Relaxed structures from a DFT study of In on Hf's site near the interface of amorphous HfO2 on amorphous In3GaZn2O8

They can include metastable forms and reference structures, such as a clean host or a free molecule. Learned potentials proposed many of the starting structures, and made any amorphous part.

A periodic cell (Ga10Hf39In31O160Zn20, charge -1), relaxed in HSE06:
260
Lattice="11 0 0 0 11 0 0 0 26.6804" pbc="T T T"
O 7.947 1.173 0.044
O 4.313 5.778 0.337
In 1.712 9.242 0.269
O 4.895 0.121 0.594
O 3.475 8.31 0.734
Ga 0.838 4.097 0.751
O 10.493 5.396 0.93
In 9.68 1.877 0.98
Zn 4.993 1.967 1.128
O 0.44 7.762 1.109
O 7.044 5.322 1.421
Zn 6.908 7.4 1.451
O 7.349 9.685 1.515
O 8.864 7.379 1.598
In 9.547 9.444 1.777
In 1.906 0.94 1.903
O 0.597 2.599 1.907
O 0.674 10.225 1.886
Zn 7.196 0.54 2.04
O 1.931 5.08 1.977
In 4.911 9.55 1.957
In 3.651 6.568 2.108
Zn 5.92 4.188 2.436
In 8.895 5.283 2.365
Ga 0.726 6.469 2.416
O 9.216 0.442 2.481
O 3.511 2.187 2.461
O 6.401 2.342 2.525
O 9.166 3.23 2.815
O 5.366 7.645 2.795
O 3.095 10.419 2.923
Zn 3.003 3.857 3.283
O 2.104 7.366 3.296
O 4.587 5.069 3.454
O 5.763 10.778 3.538
O 10.486 5.987 3.673
In 1.509 9.268 3.677
Zn 4.185 0.859 3.842
O 10.233 9.122 3.877
Zn 7.72 2.411 3.963
In 10.986 3.375 4.019
O 0.623 1.314 4.328
O 7.884 5.656 4.251
In 9.914 0.138 4.507
In 5.743 6.61 4.676
In 9.207 7.42 4.655
O 1.829 4.015 4.775
O 7.254 8.124 4.902
O 8 0.703 4.975
In 6.605 9.982 5.28
O 3.434 1.333 5.508
O 7.055 3.11 5.69
O 9.797 3.711 5.667
O 3.805 6.92 5.693
O 1.811 9.316 5.737
Ga 8.082 4.667 5.852
In 2.581 5.279 6.227
In 1.496 1.114 6.253
O 4.709 9.724 6.309
O 6.297 5.526 6.354
O 10.615 0.022 6.532
O 9.883 7.907 6.549
Ga 3.318 8.491 6.506
Ga 4.23 0.416 6.901
Zn 5.491 3.609 6.863
In 7.6 1.435 6.961
Zn 0.284 9.168 6.968
O 7.385 10.371 7.199
O 5.537 1.586 7.4
O 3.818 4.265 7.493
O 8.778 5.302 7.476
O 1.006 5.506 7.502
In 10.557 3.969 7.673
O 2.715 0.287 7.915
O 0.825 2.239 7.926
Ga 9.132 7.036 7.938
O 9.057 2.307 8.082
Zn 6.361 6.051 8.172
O 2.799 8.114 8.242
In 10.284 0.572 8.566
O 7.524 7.553 8.744
O 6.318 4.082 8.815
O 0.458 9.757 8.864
Zn 1.462 6.723 8.981
In 7.008 9.656 9.076
O 10.39 7.013 9.29
Zn 5.401 1.319 9.407
Zn 2.119 1.92 9.353
In 4.292 4.464 9.534
In 2.604 9.782 9.521
O 4.992 10.388 9.579
O 7.267 1.253 9.731
In 8.005 3.355 9.749
O 9.015 10.034 9.731
O 10.021 4.226 9.796
O 5.256 6.418 9.83
O 3.969 2.455 9.889
O 2.651 5.646 10.248
Ga 10.484 8.793 10.253
O 10.406 1.186 10.521
O 2.303 0.437 10.741
O 1.309 8.021 10.706
Ga 9.786 5.895 10.777
In 6.992 7.048 10.982
In 3.765 7.17 11.136
In 8.502 0.571 11.246
O 1.632 2.951 11.183
O 7.995 5.261 11.167
O 6.626 9.065 11.151
O 9.147 7.654 11.326
O 3.556 9.135 11.54
Ga 5.146 10.122 11.539
In 10.595 3.016 11.583
Zn 0.743 0.373 11.842
O 8.5 2.697 11.768
In 3.55 1.911 11.921
O 4.03 4.055 12.117
In 2.02 4.77 12.101
O 10.789 9.676 12.078
O 5.41 0.875 12.224
O 10.863 5.224 12.164
O 5.397 6.739 12.545
In 1.312 8.312 12.776
Zn 8.034 4.203 12.906
O 8.052 10.69 13.024
In 9.113 8.789 13.081
O 10.821 1.504 13.156
O 2.589 6.581 13.156
Ga 4.962 5.087 13.275
O 2.615 1.002 13.562
O 5.201 9.85 13.668
O 6.382 4.088 13.801
O 1.223 3.921 13.945
O 10.691 7.483 13.853
Zn 5.866 8.042 13.978
O 7.726 7.736 14.097
Hf 6.356 0.412 14.214
Zn 3.371 10.365 14.331
O 9.193 4.584 14.412
Hf 10.966 5.571 14.366
O 2.236 8.765 14.63
Zn 9.791 0.724 14.703
Hf 1.19 2.023 14.686
O 4.314 5.3 15.01
O 5.211 1.923 15.099
Hf 3.124 7 15.339
O 8.075 0.451 15.388
O 0.496 10.944 15.39
Zn 8.29 6.719 15.574
O 10.443 2.433 15.66
O 4.889 7.973 15.67
Hf 5.82 3.897 15.779
O 1.481 5.904 15.803
O 2.463 2.371 16.229
O 10.008 5.947 16.243
O 5.862 10.763 16.18
O 3.122 10.715 16.286
O 7.485 2.809 16.386
Hf 9.26 3.861 16.438
O 6.953 5.451 16.382
Hf 1.375 9.736 16.687
Hf 4.345 1.208 16.854
O 7.647 7.94 17.06
O 2.465 7.829 17.231
Hf 5.814 8.932 17.198
Hf 7.793 0.921 17.319
O 4.658 3.388 17.339
O 10.795 8.291 17.382
O 0.148 4.115 17.588
Hf 0.652 6.415 17.635
O 9.476 10.694 17.67
Hf 2.031 3.319 17.91
O 9.254 2.091 18.233
O 8.645 4.664 18.211
O 5.955 1.274 18.327
Hf 7.093 6.027 18.348
Hf 9.046 8.815 18.349
O 5.321 7.399 18.434
O 4.505 9.898 18.52
O 7.224 10.027 18.508
O 1.293 10.68 18.473
O 3.372 1.886 18.681
O 2.19 5.192 18.695
O 0.909 2.144 19.12
Hf 10.496 0.577 19.229
O 5.98 4.813 19.306
Hf 10.063 3.689 19.436
Hf 3.651 8.159 19.434
Hf 5.255 3.001 19.461
O 10.706 5.892 19.494
O 8.363 7.192 19.488
O 1.542 7.741 19.759
O 10.03 9.499 19.997
Hf 5.898 10.7 20.025
Hf 2.505 0.698 20.109
O 6.838 2.463 20.526
Hf 1.549 5.794 20.634
O 3.65 6.542 20.644
O 4.528 1.039 20.728
O 9.844 1.954 20.69
O 8.724 4.506 20.726
O 2.731 9.741 20.755
O 5.071 9.028 20.907
O 0.641 0.201 21.002
O 0.497 4.006 21.026
Hf 9.321 6.346 21.141
O 4.308 3.688 21.151
Hf 0.722 9.089 21.202
O 7.343 10.631 21.344
O 2.311 1.932 21.733
O 0.13 6.991 21.869
Hf 7.514 3.49 22.029
Hf 0.315 2.156 22.093
O 8.073 7.616 22.073
Hf 4.404 5.496 22.242
O 6.423 5.212 22.384
O 2.268 5.653 22.531
Hf 3.919 9.159 22.626
Hf 8.24 9.536 22.643
Hf 4.181 2.152 22.671
O 1.985 8.576 22.823
O 10.258 9.395 22.799
O 4.241 0.053 23.134
O 8.877 5.381 23.065
O 6.227 2.35 23.272
O 8.963 2.628 23.258
O 4.779 7.373 23.258
O 4.044 4.048 23.632
O 0.618 0.694 23.718
O 0.472 3.273 23.808
Hf 7.272 6.601 23.794
Hf 1.357 6.883 23.829
O 7.251 8.647 24.173
O 8.667 10.964 24.177
Hf 9.745 4.224 24.527
O 3.236 1.842 24.578
Hf 7.567 1.68 24.727
Hf 10.518 10.273 24.695
O 10.937 5.936 24.905
O 3.783 9.219 24.854
O 6.146 0.24 25.022
O 5.745 5.804 24.982
O 2.802 6.3 25.046
O 0.618 8.523 25.229
Hf 4.146 0.14 25.301
Hf 1.18 1.919 25.26
O 8.027 3.577 25.388
O 8.414 6.316 25.474
Hf 3.853 4.352 25.603
Hf 4.49 7.397 25.6
In 7.284 9.784 26.052
O 10.821 0.623 26.175
O 10.614 3.169 26.19
O 9.365 9.163 26.239
O 2.18 3.513 26.301
Zn 6.774 4.712 26.292
O 5.276 3.235 26.418
Hf 10.037 7.132 26.371
O 2.329 0.301 26.473
O 6.012 8.188 26.602

A periodic cell (Ga10Hf40In30O160Zn20), relaxed in r2SCAN:
260
Lattice="11 0 0 0 11 0 0 0 26.6804" pbc="T T T"
O 4.368 5.685 0.262
In 1.812 9.212 0.269
O 5.215 10.874 0.436
O 3.633 8.247 0.639
Ga 0.858 4.059 0.716
O 10.507 5.343 0.849
In 9.679 1.783 0.965
Zn 5.133 1.766 1.104
O 0.471 7.707 1.073
O 7.049 5.197 1.412
Zn 6.996 7.276 1.563
O 8.908 7.316 1.55
O 7.314 9.641 1.561
O 0.604 2.574 1.846
In 9.724 9.318 1.808
O 0.783 10.131 1.897
O 1.969 5.006 1.968
In 3.718 6.44 2.045
In 1.873 0.922 2.086
In 4.887 9.501 2.056
In 8.944 5.199 2.326
O 9.291 0.308 2.437
O 3.614 2.115 2.4
Ga 0.803 6.433 2.413
O 6.485 2.163 2.507
Zn 5.997 4.025 2.53
Zn 7.315 0.279 2.684
O 9.189 3.134 2.735
O 5.443 7.551 2.698
O 3.169 10.386 2.972
O 2.215 7.325 3.234
Zn 3.062 3.759 3.31
O 4.634 4.982 3.442
O 10.57 5.851 3.646
O 5.763 10.619 3.699
In 1.619 9.196 3.81
Zn 4.292 0.877 3.852
O 10.341 9.014 3.895
Zn 7.83 2.45 3.979
In 0.018 3.396 3.991
O 0.747 1.27 4.211
O 7.911 5.565 4.196
In 10.031 0.065 4.536
In 5.767 6.524 4.671
In 9.283 7.324 4.704
O 1.903 3.85 4.838
O 8.055 0.625 4.881
O 7.295 8.02 4.877
O 3.548 1.366 5.495
In 6.67 9.838 5.462
O 9.79 3.648 5.65
O 7.058 3.057 5.654
Ga 8.085 4.633 5.848
O 3.887 6.863 5.76
O 1.919 9.128 5.875
In 1.574 1.353 6.22
In 2.624 5.22 6.252
O 6.322 5.436 6.355
O 10.764 0.09 6.533
O 4.784 9.673 6.486
O 9.889 8.002 6.571
Ga 3.436 8.391 6.671
Ga 4.273 0.415 6.905
In 7.668 1.421 6.915
Zn 5.496 3.543 6.876
Zn 0.343 9.2 6.998
O 7.576 10.358 7.256
O 5.612 1.537 7.439
O 8.804 5.366 7.429
O 3.813 4.154 7.53
O 0.995 5.569 7.451
In 10.544 4.016 7.686
O 2.729 0.394 7.88
Ga 9.117 7.113 7.94
O 0.855 2.339 7.951
O 9.068 2.321 8.105
Zn 6.453 6.021 8.151
O 2.988 8.075 8.484
In 10.338 0.59 8.575
O 6.359 4.037 8.8
O 7.517 7.601 8.759
O 0.541 9.755 8.899
Zn 1.374 6.681 8.997
In 7.057 9.743 9.155
O 10.366 7.033 9.295
Zn 5.432 1.318 9.441
Zn 2.121 2.054 9.392
In 2.648 9.965 9.471
In 4.354 4.435 9.567
O 4.934 10.388 9.637
O 7.288 1.128 9.775
In 8.019 3.323 9.781
O 10.025 4.262 9.814
O 5.33 6.387 9.753
O 9.099 10.034 9.783
O 4.005 2.436 9.928
O 2.67 5.63 10.188
Ga 10.525 8.788 10.289
O 10.451 1.24 10.525
In 3.728 7.38 10.605
O 2.305 0.527 10.767
Ga 9.771 5.924 10.801
O 1.274 7.884 10.753
In 6.983 7.087 11.011
O 1.654 3.017 11.204
O 7.976 5.275 11.184
O 6.631 9.127 11.207
In 8.584 0.566 11.306
O 9.14 7.672 11.367
In 10.612 3.071 11.612
O 3.473 9.147 11.602
Ga 5.102 10.134 11.6
O 8.499 2.703 11.8
Zn 0.759 0.391 11.86
In 3.551 1.951 11.973
O 4.045 4.089 12.101
In 2.044 4.864 12.079
O 10.826 9.694 12.088
O 10.862 5.266 12.187
O 5.417 0.906 12.28
O 5.277 6.824 12.459
In 1.379 8.351 12.786
Zn 8.083 4.252 12.919
In 9.137 8.795 13.135
O 8.128 10.748 13.14
O 10.775 1.503 13.156
Ga 4.99 5.166 13.204
O 2.264 6.494 13.442
O 2.57 0.986 13.586
O 5.172 9.854 13.648
O 6.409 4.183 13.79
O 1.205 3.908 13.946
O 10.699 7.571 13.936
Zn 5.809 8.029 13.929
O 7.676 7.763 14.118
Hf 6.332 0.418 14.226
Zn 3.363 10.364 14.34
O 9.242 4.659 14.416
Hf 0.065 5.656 14.38
Zn 9.69 0.714 14.644
Hf 1.128 2.05 14.669
O 2.221 8.79 14.717
O 4.303 5.318 14.956
O 5.216 1.975 15.081
Hf 3.099 6.964 15.354
O 0.353 10.918 15.416
O 8.027 0.439 15.513
Zn 8.302 6.734 15.562
O 4.864 7.968 15.643
O 10.395 2.435 15.669
Hf 5.797 3.956 15.735
O 1.524 5.844 15.958
O 5.705 10.735 16.104
O 2.443 2.414 16.185
O 10.03 6.026 16.253
O 3.028 10.777 16.287
O 7.473 2.881 16.393
Hf 9.27 3.92 16.407
O 6.903 5.511 16.367
Hf 1.32 9.756 16.642
Hf 4.286 1.244 16.782
O 7.657 7.938 17.109
Hf 5.791 8.944 17.148
O 4.574 3.496 17.319
O 2.45 7.866 17.318
Hf 7.789 1.024 17.376
O 10.717 8.352 17.493
O 0.147 4.202 17.602
Hf 0.612 6.477 17.69
Hf 2.084 3.434 17.839
O 9.424 10.72 17.92
O 5.901 1.311 18.236
O 9.291 2.22 18.175
O 8.618 4.754 18.189
Hf 7.015 6.04 18.346
O 5.241 7.391 18.363
Hf 8.953 8.803 18.439
O 7.157 10.04 18.445
O 4.465 9.896 18.495
O 1.271 10.72 18.459
O 3.344 1.915 18.634
O 2.179 5.263 18.747
Hf 10.566 0.802 19.14
O 0.945 2.265 19.066
Hf 3.551 8.148 19.273
Hf 5.2 3.026 19.384
Hf 10.057 3.822 19.413
O 5.895 4.863 19.354
O 10.632 5.969 19.544
O 8.14 7.223 19.615
O 1.464 7.744 19.746
Hf 2.502 0.693 20.048
Hf 5.886 10.719 19.972
O 6.865 2.505 20.354
O 9.77 9.072 20.407
O 4.525 1.074 20.673
O 9.819 2.059 20.654
O 8.706 4.638 20.694
Hf 1.525 5.803 20.664
O 3.627 6.646 20.65
O 2.77 9.743 20.703
O 0.54 0.166 20.902
O 5.2 9.087 20.915
O 0.493 4.037 21.028
O 4.225 3.675 21.075
O 7.502 10.811 21.112
Hf 9.275 6.477 21.173
Hf 0.799 9.069 21.218
O 2.261 1.872 21.703
Hf 7.568 3.45 21.875
O 0.136 6.956 21.934
Hf 0.275 2.189 22.104
Hf 4.416 5.468 22.134
Hf 8.636 9.646 22.138
O 6.451 5.134 22.348
O 8.035 7.786 22.445
O 2.309 5.622 22.528
Hf 4.001 9.099 22.546
Hf 4.146 2.138 22.598
O 2.071 8.512 22.773
O 10.523 9.406 22.842
O 8.898 5.367 23.033
O 4.214 0.022 23.066
O 6.247 2.293 23.091
O 9.016 2.562 23.151
O 4.873 7.287 23.209
O 4.091 4.022 23.566
O 0.517 0.726 23.716
O 0.487 3.299 23.793
Hf 7.255 6.403 23.825
Hf 1.367 6.863 23.805
O 8.601 10.739 23.952
Hf 7.599 1.624 24.471
O 3.229 1.827 24.508
Hf 9.76 4.202 24.533
Hf 10.463 10.214 24.73
O 3.869 9.162 24.783
O 6.173 0.2 24.867
O 10.969 5.894 24.89
O 5.761 5.645 24.985
O 2.851 6.314 25.004
O 6.705 8.288 24.98
Hf 4.158 0.101 25.201
O 0.59 8.492 25.238
Hf 1.196 1.856 25.261
O 7.983 3.459 25.277
O 8.462 6.137 25.467
Hf 4.521 7.311 25.486
Hf 3.909 4.232 25.553
O 10.573 3.069 26.142
O 10.913 0.507 26.214
O 2.161 3.524 26.21
O 9.215 9.141 26.188
O 5.279 3.03 26.342
Zn 6.764 4.516 26.329
Hf 10.054 7.083 26.335
Hf 7.246 10.083 26.264
O 8.107 0.923 26.432
O 6.31 8.086 26.425
O 2.469 0.268 26.457
